Simulation summary

Within DFT (PBE), Co2WReO8 (P2) is found to have a mean distance between the rhenium site and the 6 closest atoms of 1.948 Å. SnReTe<sub>4</sub> (P2/m) was studied in DFT (r2SCAN), where its mean distance between the rhenium site and the 6 closest atoms equals 2.693 Å. Within PBE+D3(BJ), Ta<sub>2</sub>Re<sub>2</sub>S<sub>5</sub>Se<sub>3</sub> (Pm) is found to have a mean distance between the rhenium site and the 6 closest atoms of 2.441 Å. TaWReAsP<sub>2</sub> (Cm) was studied in DFT (LDA), where its mean distance between the rhenium site and the 6 closest atoms equals 2.452 Å.